Calculated properties

| compound | space group | case | functional | remark | result |
|---|---|---|---|---|---|
| amorphous InGaZnO4 (cooled at 270 K/ps) | - | O atom (neighbours Ga at 1.83 Å (which has 4 O), In at 2.10 Å (5 O), In at 2.30 Å (5 O)), defect-free, quenched sample 3, 1 eV broadening, energy scale calibrated to ZnO's measured peak | r²SCAN with a full core hole | such values missed their lab check; a learned potential made the glass | onset of the O K-edge absorption (where the cross-section reaches 0.25 Mb) 531.44 eV; centroid of the O K-edge absorption (over 528 to 548 eV) 538.25 eV; peak energy of the O K-edge absorption (1st of 3 peaks) 533.1 eV; peak energy of the O K-edge absorption (2nd of 3 peaks) 535.8 eV; peak energy of the O K-edge absorption (3rd of 3 peaks) 539.0 eV |
| OH-terminated α-cristobalite SiO2(101) bearing 4.9 single Si–OH groups per square nanometer | - | C atom (in C9H24HfN3; bonded to 3 H and C; one of 3 alike) of the adsorbed product of the step O-H* + Hf(NEtMe)4 → O-Hf(NEtMe)3* + HNEtMe, adsorbate coverage of 0.61 per nm² | PBEsol ΔSCF on r²SCAN+rVV10 geometries | not checked against measurements; the product may have lower forms | core-level C 1s binding-energy shift (relative to C bonded to 3 H and C in gaseous Hf(NEtMe)4) -0.23 eV |
| CuAu-ordered GaAlAs2 | P-4m2 | hafnium incorporated on the gallium sublattice, ordered alloy, under the most favorable growth conditions for the defect, Δμ_Hf = -2.08 eV and Δμ_Ga = -0.68 eV relative to the elemental phases | r²SCAN with HSE06 band edges | not checked against measurements | formation energy with Fermi level at valence band top (charge +1) 1.01 eV; formation energy with Fermi level at valence band top (charge 0) 2.46 eV; formation energy with Fermi level at valence band top (charge -1) 4.60 eV; formation energy with Fermi level at valence band top (charge -2) 6.78 eV; formation energy with Fermi level in mid gap 1.94 eV |
| alpha-alumina | R-3c | interstitial hydrogen paired with an oxygen vacancy, charge state -1 | r2SCAN | such values missed their lab check, which had only other elements | initial-state Al 2p binding-energy shift from the perfect crystal (one atom 3.7 Å from the defect's centre) -0.66 eV |